Simulation summary

| Formula | System | Functional | Remark | Shortest Al–O bond length [Å] | Longest Al–O bond [Å] | Al–F bond length [Å] | Aluminum–carbon bond distance to the adsorbate [Å] |
|---|---|---|---|---|---|---|---|
| amorphous Al2O3 with 7.2 F atoms/nm² | surface Al atom (bonded to 2 O and F, and to C of the adsorbate; 0.9 Å below the adsorbate-free surface's top heavy atom) beside reacted AlMe3 (split into C2H6Al (on F) and CH3 (on Al)), coverage 0.90 per nm² | r²SCAN+rVV10 | one small patch, and a learned potential made the glass; the surface is metastable, as it has a lower form; other products may be lower | 1.76 | 1.80 | 1.80 | 1.93 |